At the r2SCAN+U level, MgNi2O3 (space group Immm) shows a bulk elastic modulus of 197 GPa.

At the r2SCAN+rVV10 level, Ag3NbSe4 (space group P-43m) shows a bulk elastic modulus of 24 GPa.

According to DFT-r2SCAN, AcBi12O36Sc11 (space group P1) has a bulk elastic modulus of 87 GPa.

According to r2SCAN+rVV10, Sb3TeY4 (space group Pmmm) has a bulk elastic modulus of 67 GPa.

At the DFT-r2SCAN level, O3Sr (space group Aea2) shows a bulk elastic modulus of 65 GPa.

At the DFT-r2SCAN level, B14Ca6O42TcZr7 (space group R-3) shows a bulk elastic modulus of 124 GPa.

According to DFT-PBEsol, Be3Fe2W (space group P6/mmm) has a bulk elastic modulus of 226 GPa.

According to r2SCAN+U, CoMnO4Si (space group Pnma) has a bulk elastic modulus of 137 GPa.

At the r2SCAN+rVV10 level, As3Mg12N5 (space group Ia-3d) shows a bulk elastic modulus of 78 GPa.

According to r2SCAN+rVV10, Ba5PSb2 (space group C2/c) has a bulk elastic modulus of 27 GPa.

At the DFT-r2SCAN level, Cd4MnPd5 (space group P2/m) shows a bulk elastic modulus of 130 GPa.

According to DFT-r2SCAN, Y23Ir20 (space group P-3m1) has a bulk elastic modulus of 115 GPa.

At the DFT-r2SCAN level, Ba2O3Pd (space group Immm) shows a bulk elastic modulus of 97 GPa.

According to DFT-r2SCAN, Co2GeHf (space group P6_3/mmc) has a bulk elastic modulus of 161 GPa.

At the DFT-r2SCAN level, GaO5ScZn2 (space group P6_3/mmc) shows a bulk elastic modulus of 177 GPa.

According to DFT-r2SCAN, CsMgBi (space group P4/nmm) has a bulk elastic modulus of 17 GPa.

According to r2SCAN+rVV10, O3RbSb (space group Pn-3) has a bulk elastic modulus of 97 GPa.

At the DFT-PBEsol level, N2YZr (space group R-3m) shows a bulk elastic modulus of 218 GPa.

According to r2SCAN+D4, Li3Cu(C6H4O3N)4·4H2O (space group P1) has a bulk elastic modulus of 22 GPa.

According to r2SCAN+U, layered Li2MnO3 (space group C2/m) has a bulk elastic modulus of 127 GPa.

At the DFT-r2SCAN level, Hf2MgN4Ti (space group P-6m2) shows a bulk elastic modulus of 222 GPa.

At the r2SCAN+rVV10 level, Rb2CuTaTe4 (space group Fddd) shows a bulk elastic modulus of 18 GPa.

According to DFT-r2SCAN, N2SiZn (space group Pca2_1) has a bulk elastic modulus of 216 GPa.

According to DFT-r2SCAN, TiWN2 (space group Pnma) has a bulk elastic modulus of 347 GPa.

According to r2SCAN+rVV10, CdCm2Se4 (space group Fd-3m) has a bulk elastic modulus of 56 GPa.

At the DFT-r2SCAN level, Zr6ON6 (space group P3m1) shows a bulk elastic modulus of 228 GPa.

At the DFT-r2SCAN level, CrSi3Ta4 (space group I4/mcm) shows a bulk elastic modulus of 206 GPa.

At the r2SCAN+U level, Ni2Si4O11 (space group P1) shows a bulk elastic modulus of 33 GPa.

At the r2SCAN+rVV10 level, BaH2ILaO (space group P4/nmm) shows a bulk elastic modulus of 34 GPa.

At the DFT-r2SCAN level, LiSrYMg3N4 (space group P21/m) shows a bulk elastic modulus of 114 GPa.

According to DFT-r2SCAN, CoPt8 (space group Immm) has a bulk elastic modulus of 259 GPa.

At the DFT-r2SCAN level, CeSi (space group Cmcm) shows a bulk elastic modulus of 65 GPa.